{"compound": "In3PSb2(11-20) surface", "space_group": "P-3m1", "system": "8.0 Å thick", "method": "HISS", "E_vac − E_F [eV]": 4.71}
{"compound": "Mo-Pt compound MoPt2", "system": "slab model of the (001) surface, approx. thickness 12 Å, Au instead of the outermost Pt", "method": "PBEsol+SOC", "E_vac − E_F [eV]": 5.27}
{"compound": "La-Ru-In compound LaRuIn4", "system": "slab model of the (001) surface, slab thickness of about 15 Å, indexed in the ordered cell, In atoms nearest the surface replaced with Ga", "method": "PBEsol", "E_vac − E_F [eV]": 3.22}
{"compound": "Ti2GeN", "space_group": "R-3m", "system": "(11-20) surface, 9.0 Å film", "method": "r²SCAN+SOC", "E_vac − E_F [eV]": 3.35}